Simulation summary

tetragonal MoSi₂ (molybdenum disilicide) [I4/mmm], niobium replacing molybdenum (Nb_Mo) by DFT-r2SCAN (remark: not checked against measurements) → E_f − E_f,min for Nb sites, Mo-rich limit bounded by zero native defect formation energy 1.27 eV, E_f − E_f,min for Nb sites, Si-rich limit bounded by zero native defect formation energy 0.00 eV, defect formation energy relative to the lowest-energy Nb site, with chemical potentials halfway between their extremes 0.00 eV